## Ir(CH3C(O)CHC(CH2)O)(CO)2 adsorbed on Si-terminated IrSi(011) (axes b < a < c)
rev-vdW-DF2 results
remark: a bond is so stretched that an adsorbate may be little more than its pieces
shortest adsorbate-to-substrate Ir–Si bond distance: 2.26 Å
shortest Ir(adsorbate)–Ir(surface) bond length: 2.76 Å
shortest adsorbate-to-substrate C–Ir bond distance: 2.23 Å
shortest adsorbate-to-substrate O–Si bond distance: 1.74 Å
max. C-C bond length (adsorbate): 1.49 Å
longest C-O bond length in the adsorbate: 1.35 Å